First-principles data

C2 N3 Nb4 W1 [No. 187], Mo incorporated on the W sublattice, 1 in 4 by DFT-PBEsol → substitution energy -0.09 eV
LN-type ZnTiO3, In incorporated on the Ti sublattice, 1 in 14 by SevenNet-0 (machine-learned potential) → substitution energy 5.39 eV
Ge3 Ir1 La2 [No. 191], Cu incorporated on the Ir sublattice, 1 in 4 by PET-MAD-S 1.6 (machine-learned potential) → substitution energy 0.72 eV
Mo5 Ta1 W1 [No. 107], Hf incorporated on the Mo sublattice (site 1 of 5), 1 in 25 by r²SCAN+D3(BJ) → substitution energy 0.79 eV
S2 Se1 Y3 [No. 164], Hf incorporated on the Y sublattice (next to 6 S), 1 in 12 by DFT-PBEsol → substitution energy 1.92 eV
zinc blende CdTe [No. 216], Pd incorporated on the Cd sublattice, 1 in 16 by DFT (LDA) (remark: doubtful) → substitution energy 1.30 eV
Ga1 Hf5 [No. 65], Ge incorporated on the Ga sublattice, 1 in 6 by DFT (r2SCAN) → substitution energy -0.10 eV
15R-SiC, Te incorporated on the Si sublattice (site 4 of 5), 1 in 35 by hybrid DFT (HSE06) → substitution energy 7.59 eV
B1 La2 Pd4 Pt2 [No. 139], Zn incorporated on the Pt sublattice, 1 in 8 by DFT-PBEsol → substitution energy 1.84 eV
Au4 Ti1 [No. 12], Ru incorporated on the Ti sublattice, 1 in 6 by WC (remark: doubtful: it includes the strain energy of another functional's geometry) → substitution energy 3.22 eV
Mo3 Se6 Ta1 Te2 [No. 156], vanadium incorporated on the Mo sublattice (site 2 of 3), 1 in 9 by rVV10 → substitution energy -0.04 eV
Al2 Nb1 Rh1 Ru2 [No. 99], Au incorporated on the Ru sublattice (8-fold site), 1 in 8 by DFT-PBEsol (remark: doubtful) → substitution energy 0.40 eV
Ag2 Li2 S4 Ti1 [No. 121], Zr incorporated on the Ti sublattice, 1 in 4 by vdW-DF-C09 (remark: doubtful: it includes the strain energy of another functional's geometry) → substitution energy -0.24 eV
B20 RuGe [No. 198], Ti incorporated on the Ru sublattice, 1 in 16 by hybrid DFT (HSE06) (remark: doubtful: it includes the strain energy of another functional's geometry) → substitution energy 0.12 eV
Ca2 Cu4 Ge3 Zn1 [No. 115], Ga incorporated on the Zn sublattice, 1 in 4 by DFT (r2SCAN) → substitution energy -0.29 eV
B1 Ni1 [No. 15], Cl incorporated on the B sublattice, 1 in 16 by DFT-PBEsol → substitution energy 4.64 eV